First-principles data

orthorhombic SrCaCuGeSi2 in Fmmm, #69 by r²SCAN -> average interband ε₂ between 800 and 2500 nm 12
tetragonal LaIrPdP2 in P4/nmm, #129 by r²SCAN -> average interband ε₂ between 800 and 2500 nm 23
rhombohedral CaZrAs2 in R-3m, #166 by r²SCAN -> average interband ε₂ between 800 and 2500 nm 12
tetragonal SrPd4Ga2 in P42/mnm, #136 by r²SCAN -> average interband ε₂ between 800 and 2500 nm 33
hexagonal Y3Ir2In4 in P-6, #174 by r²SCAN -> average interband ε₂ between 800 and 2500 nm 29
tetragonal La3Ga2Ge3 in I4cm, #108 by r²SCAN -> average interband ε₂ between 800 and 2500 nm 34
La2RhPdGe4 in Amm2 by r²SCAN -> average interband ε₂ between 800 and 2500 nm 25
monoclinic TaRhPt4 in C2/m, #12 by r²SCAN -> average interband ε₂ between 800 and 2500 nm 62
orthorhombic Y2HfNiCu2Al3 in Amm2, #38 by r²SCAN -> average interband ε₂ between 800 and 2500 nm 30
rhombohedral Rh3Cu5 in R-3m, #166 by r²SCAN -> average interband ε₂ between 800 and 2500 nm 58
monoclinic Zr2VN2 in C2/m, #12 by r²SCAN -> average interband ε₂ between 800 and 2500 nm 34
orthorhombic CaNi5In7 in Imm2, #44 by r²SCAN -> average interband ε₂ between 800 and 2500 nm 44
hexagonal ReTc in P-6m2, #187 by r²SCAN -> average interband ε₂ between 800 and 2500 nm 52
hexagonal Y3Rh9Sn3Si2 in P-62m, #189 by r²SCAN -> average interband ε₂ between 800 and 2500 nm 39
tetragonal SrCoIrB2 in I-4m2, #119 by r²SCAN -> average interband ε₂ between 800 and 2500 nm 21
La3Ru2Ge7 in Cmmm by r²SCAN -> average interband ε₂ between 800 and 2500 nm 37
monoclinic PdAg5Au2 in Cm, #8 by r²SCAN -> average interband ε₂ between 800 and 2500 nm 28
orthorhombic Hf5NbRu6 in Immm, #71 by r²SCAN -> average interband ε₂ between 800 and 2500 nm 30
tetragonal HfNbMn2 in I4/mmm, #139 by r²SCAN -> average interband ε₂ between 800 and 2500 nm 31
monoclinic Ca2AuZnN in P21/m, #11 by r²SCAN -> average interband ε₂ between 800 and 2500 nm 13
orthorhombic MgPd6Au5 in Immm, #71 by r²SCAN -> average interband ε₂ between 800 and 2500 nm 31
CoPd4Pt5 in P4/mmm by r²SCAN -> average interband ε₂ between 800 and 2500 nm 58
tetragonal SrPd4In6 in I-42m, #121 by r²SCAN -> average interband ε₂ between 800 and 2500 nm 30
monoclinic ZrTa2Te6 in C2/m, #12 by r²SCAN+rVV10 -> average interband ε₂ between 800 and 2500 nm 16
tetragonal Zr3Co2Ru in P4/mmm, #123 by r²SCAN -> average interband ε₂ between 800 and 2500 nm 23
tetragonal VMn2Zn in P4/mmm, #123 by r²SCAN -> average interband ε₂ between 800 and 2500 nm 14
hexagonal Hf6Ga2B in P-62m, #189 by r²SCAN -> average interband ε₂ between 800 and 2500 nm 22
trigonal YAl2Si2 in P-3m1, #164 by r²SCAN -> average interband ε₂ between 800 and 2500 nm 16
rhombohedral LaNiRhGa in R3m, #160 by r²SCAN -> average interband ε₂ between 800 and 2500 nm 37
tetragonal La2YGaO in P4/mmm, #123 by r²SCAN -> average interband ε₂ between 800 and 2500 nm 28
Y3PdPt8 in R3m by r²SCAN -> average interband ε₂ between 800 and 2500 nm 43
rhombohedral YMgZr2Ir4 in R-3m, #166 by r²SCAN -> average interband ε₂ between 800 and 2500 nm 36